Computed values

PBEsol gives a (100)-oriented Zr2Zn3 surface (space group P4/mbm) (slab thickness = 6.5 Å) a density of states within about 0.2 eV of the Fermi level of 0.744 states/eV per atom.